Calculated properties

| compound | symmetry | case | method | electronic density of states near the Fermi level (within about 0.2 eV) [states/eV per atom] |
|---|---|---|---|---|
| Co2YSi2 | I4/mmm | (1 0 0) surface plane, thickness t = 7.7 Å | SCAN+rVV10 | 0.765 |